According to mBEEF, La on the Sr site (LaSr) (site 2 of 2) in rhombohedral Ba1 Cu1 Sr2 (R3m) (1 in every 14 substituted) has a density of states N(E) averaged over approximately EF ± 0.4 eV of 1.053 states/eV per atom.
At the r2SCAN meta-GGA level, a neutral B vacancy defect (VB) in orthorhombic B1 Cu1 Sc1 (Cmcm) (30-atom supercell) shows a density of states N(E) averaged over approximately EF ± 0.4 eV of 0.376 states/eV per atom.
According to r2SCAN+SOC, Ba2CuZnO4 (P4/mmm) has a density of states N(E) averaged over approximately EF ± 0.4 eV of 0.095 states/eV per atom.
At the PBEsol+D3(BJ) level, orthorhombic Sb3 Sn4 Te1 (Cmmm) shows a density of states N(E) averaged over approximately EF ± 0.4 eV of 0.498 states/eV per atom.
At the GGA-PBEsol level, a neutral Nb vacancy defect (VNb) in cubic Nb3 W5 (Im-3m) (32-atom supercell) shows a density of states N(E) averaged over approximately EF ± 0.4 eV of 0.644 states/eV per atom.
According to r2SCAN meta-GGA, monoclinic S2 Sc6 Se3 Si1 (C2/m) has a density of states N(E) averaged over approximately EF ± 0.4 eV of 0.445 states/eV per atom.
At the HSE06 hybrid DFT level, La on the Sr site (LaSr) in cubic O6 Ru1 Sr2 Ti1 (Fm-3m) (1 in every 8 substituted) shows a density of states N(E) averaged over approximately EF ± 0.4 eV of 0.060 states/eV per atom, a spin polarization ratio near the Fermi energy of -100 %, a total spin moment per cell of 7 μ_B and a largest local spin magnetic moment μ_spin of 1.141 μ_B.
According to AM05, Ta2Nb2W7Mo (P3m1) has a density of states N(E) averaged over approximately EF ± 0.4 eV of 0.486 states/eV per atom.
According to r2SCAN meta-GGA, WTiO4 (I-4m2) (remark: doubtful: a reported test of magnetic order or of stability may not show what is said of it) has a density of states N(E) averaged over approximately EF ± 0.4 eV of 0.322 states/eV per atom.
At the r2SCAN meta-GGA level, tetragonal dinickel boride (Ni2B) (I4/mcm) shows a density of states N(E) averaged over approximately EF ± 0.4 eV of 0.625 states/eV per atom.
According to HSE06 hybrid DFT, orthorhombic Al1 Ga1 Ni1 Ru1 (Pmmm) has a density of states N(E) averaged over approximately EF ± 0.4 eV of 0.180 states/eV per atom, a Hill-averaged shear modulus GH of 118.1 GPa, a Young's modulus (Voigt–Reuss–Hill average) of 297.2 GPa and a Hill-averaged Poisson ratio of 0.259.
At the GGA-PBEsol level, N on the C site (NC) (site 3 of 3) in rhombohedral C3 Nb1 Ta1 W2 (R3m) (1 in every 12 substituted) shows a density of states N(E) averaged over approximately EF ± 0.4 eV of 0.447 states/eV per atom.